DFT results

- cubic BAs (space group F-43m), interstitial Al, charge +1: HSE06 (remark: rough, as its electronic state depends on the k-points) interatomic separation r(Al-B) for the 4 B atoms closest to Al 2.11 Å, interatomic separation r(Al-As) for the 6 As atoms closest to Al 2.52 Å